DFT results

With PBEsol, we obtain for tetragonal MnNiRhTa (I-4m2) (+1.5% uniaxial strain along [001]) a volume of 13.2 Å³/atom. Calculations on monoclinic Ac2BiCs2Li4Sb3 (Cm) with HSE06 yield a volume of 34.1 Å³/atom. Calculations on In4Al2Sb3As3 (P-4m2) with PBEsol yield a volume of 29.5 Å³/atom. Calculations on rhombohedral S9TaTeW4 (R3m) with rev-vdW-DF2 yield a volume of 18.8 Å³/atom.